Compound & System & Theory & Remark & s-orbital spin population in the atom's PAW sphere [electrons] & Atomic p spin population (PAW sphere) [electrons] \\
\hline
a-InGaZnO4 (low density, 5.24 g/cc) & O atom (neighbours Ga at 1.79 Å (which has 3 O), Zn at 2.03 Å (4 O), In at 2.14 Å (3 O); 2.65 Å from the defect) at an O vacancy holding one H (charge 0; as H on metal; the missing O was bonded to 2 Ga and 1 Zn; nearest metals Ga at 1.8 Å, Ga at 1.8 Å, In at 3.0 Å, Zn at 3.1 Å and Zn at 4.0 Å) & HSE06 on r²SCAN geometries & a learned potential made the glass; this form is never the stable one in HSE06 & 0.006 & 0.052 \\